Simulation summary

According to RPBE//rev-vdW-DF2, the reaction IrCp(CO)2* → IrCp(CO)* + CO* on Al/Ir-terminated IrAl(110) (remark: this method puts whole depositions too far uphill) has a reaction energy for separately adsorbed reactants and products of -0.72 eV.